Computed values

When the Cu_i-In_Hf associate in monoclinic HfO2 (P2_1/c) (charge +1, spin 1/2, about C1 symmetry, nucleus: O with 1 Cu at 1.91 Å, 2 Hf at 2.09 to 2.18 Å and 1 In at 2.24 Å, 1.91 Å from the atom with the most spin) is calculated with r2SCAN on HSE06 geometries, the quadrupole coupling eQVzz/h of ¹⁷O is -3.33 MHz and the net spin on the atom (in its Voronoi cell) is 0.098 electrons.
When Cr on Ti's site in anatase TiO2 (I41/amd) (charge +1, spin 1/2, about Cs symmetry, nucleus: O with 1 Cr at 1.78 Å and 2 Ti at 2.02 to 2.03 Å, 1.78 Å from the atom with the most spin) is calculated with r2SCAN on HSE06 geometries, the quadrupole coupling eQVzz/h of ¹⁷O is -1.94 MHz and the net spin on the atom (in its Voronoi cell) is -0.019 electrons.
When C on O's site next to Si on Zr's site in monoclinic ZrO2 (P21/c) (charge -1, spin 1/2, on the O site with 4 Zr at a mean 2.21 Å, about C1 symmetry, nucleus: O with 3 Zr at 2.03 to 2.13 Å, 2.71 Å from the atom with the most spin) is calculated with r2SCAN on HSE06 geometries (remark: this charge is never the stable one), the quadrupole coupling eQVzz/h of ¹⁷O is -1.19 MHz and the net spin on the atom (in its Voronoi cell) is 0.017 electrons.
We ran r2SCAN on HSE06 geometries on the Li_i-N_O associate in wurtzite OZn (P6_3mc) (charge +1, spin 1/2, about Cs symmetry, nucleus: O with 4 Zn at 1.93 to 2.00 Å, 3.14 Å from the atom with the most spin) and found that its quadrupole coupling eQVzz/h of ¹⁷O is 0.44 MHz and its net spin on the atom (in its Voronoi cell) is 0.048 electrons.
We ran r2SCAN on HSE06 geometries on Mg on Ga's site next to Mg on Ga's site in beta-Ga2O3 (C2/m) (charge +1, spin 3/2, on the Ga site with 6 O at a mean 2.00 Å and the Ga site with 6 O at a mean 2.00 Å, about C1 symmetry, nucleus: O with 3 Ga at 1.89 to 2.01 Å, 4.05 Å from the atom with the most spin) and found that its quadrupole coupling eQVzz/h of ¹⁷O is -0.54 MHz and its net spin on the atom (in its Voronoi cell) is 0.296 electrons.
When a Ni_Hf center in hafnon (HfO4Si) (charge -1, spin 3/2, about Cs symmetry, nucleus: O with 1 Si at 1.62 Å, 1 Ni at 1.99 Å and 1 Hf at 2.20 Å, 1.99 Å from the atom with the most spin) is calculated with r2SCAN on HSE06 geometries, the quadrupole coupling eQVzz/h of ¹⁷O is 3.65 MHz and the net spin on the atom (in its Voronoi cell) is 0.079 electrons.
We ran r2SCAN on HSE06 geometries on the V_La-Ge_La associate in A-La2O3 (charge -1, spin 1/2, about C1 symmetry, nucleus: O with 5 La at 2.59 to 2.88 Å and 3 O at 2.66 to 2.97 Å, with the most spin) (remark: this charge is never the stable one) and found that its quadrupole coupling eQVzz/h of ¹⁷O is -13.4 MHz and its net spin on the atom (in its Voronoi cell) is 0.769 electrons.
We ran r2SCAN on HSE06 geometries on the H_i-Al_Y associate in cubic O3Y2 (Ia-3) (charge 0, spin 1/2, on the Y site with 6 O at a mean 2.28 Å, about C1 symmetry, nucleus: O with 4 Y at 2.23 to 2.31 Å and 1 H at 2.49 Å, 2.49 Å from the atom with the most spin) (remark: this charge is never the stable one) and found that its quadrupole coupling eQVzz/h of ¹⁷O is -0.57 MHz and its net spin on the atom (in its Voronoi cell) is 0.035 electrons.
We ran r2SCAN on HSE06 geometries on the H_i-H_i associate in θ-Al2O3 (C2/m) (charge -1, spin 1/2, about C1 symmetry, nucleus: O with 3 Al at 1.76 to 1.86 Å, 2.34 Å from the atom with the most spin) (remark: this charge is never the stable one) and found that its quadrupole coupling eQVzz/h of ¹⁷O is 3.63 MHz and its net spin on the atom (in its Voronoi cell) is 0.043 electrons.
We ran r2SCAN on HSE06 geometries on a Ga_Ge center in rutile GeO2 (charge 0, spin 1/2, about Cs symmetry, nucleus: O with 3 Ge at 1.87 to 1.93 Å, 2.6 Å from the atom with the most spin, mean of 2 alike) and found that its quadrupole coupling eQVzz/h of ¹⁷O is 7.18 MHz and its net spin on the atom (in its Voronoi cell) is 0.033 electrons.
When the Y_Zr-N_O associate in HfO4Zr (Pc) (polar orthorhombic phase, Hf and Zr in alternate (001) planes, charge +1, spin 1/2, on the O site with 2 Hf and 1 Zr at a mean 2.11 Å, about C1 symmetry, nucleus: O with 1 N at 1.36 Å, 1 Hf at 2.10 Å and 1 Zr at 2.26 Å, 1.36 Å from the atom with the most spin) is calculated with r2SCAN on HSE06 geometries, the quadrupole coupling eQVzz/h of ¹⁷O is -10.7 MHz and the net spin on the atom (in its Voronoi cell) is 0.221 electrons.
When Zn on In's site next to interstitial F in bixbyite In2O3 (Ia-3) (charge -1, spin 1/2, on the In site with 6 O at a mean 2.18 Å, about C1 symmetry, nucleus: O with 1 Zn at 2.01 Å and 2 In at 2.20 to 2.27 Å, with the most spin) is calculated with r2SCAN on HSE06 geometries, the quadrupole coupling eQVzz/h of ¹⁷O is -12.3 MHz and the net spin on the atom (in its Voronoi cell) is 0.807 electrons.
When Ga on Si's site next to S on O's site in alpha-quartz SiO2 (P3221) (charge 0, spin 1/2, about C1 symmetry, nucleus: O with 2 Si at 1.59 to 1.62 Å, 3.02 Å from the atom with the most spin) is calculated with r2SCAN on HSE06 geometries, the quadrupole coupling eQVzz/h of ¹⁷O is -5.06 MHz and the net spin on the atom (in its Voronoi cell) is 0.031 electrons.
We ran r2SCAN on HSE06 geometries on the Li_Zn-Hf_In associate in GaInO4Zn (P2/m) (Ga and Zn ordered in rows, charge +1, spin 1/2, on the In site with 6 O at a mean 2.19 Å, about C1 symmetry, nucleus: O with 2 Ga at 1.97 Å and 1 Li at 2.14 Å, with the most spin) and found that its quadrupole coupling eQVzz/h of ¹⁷O is -8.32 MHz and its net spin on the atom (in its Voronoi cell) is 0.625 electrons.
We ran r2SCAN on HSE06 geometries on a Cd_Ti center in antiferrodistortive O3SrTi (charge -1, spin 1/2, about C1 symmetry, nucleus: O with 1 Ti at 1.81 Å, 1 Cd at 2.14 Å and 4 Sr at 2.58 to 3.04 Å, 5.01 Å from the atom with the most spin) (remark: this charge is never the stable one; some of the distortion may be the host's own) and found that its quadrupole coupling eQVzz/h of ¹⁷O is -1.57 MHz and its net spin on the atom (in its Voronoi cell) is 0.017 electrons.
When S on O's site in rutile SnO2 (P42/mnm) (charge +1, spin 1/2, about C2v symmetry, nucleus: O with 3 Sn at 2.07 to 2.08 Å, 2.9 Å from the atom with the most spin, mean of 4 alike) is calculated with r2SCAN on HSE06 geometries (remark: this charge is never the stable one), the quadrupole coupling eQVzz/h of ¹⁷O is 5.83 MHz and the net spin on the atom (in its Voronoi cell) is 0.030 electrons.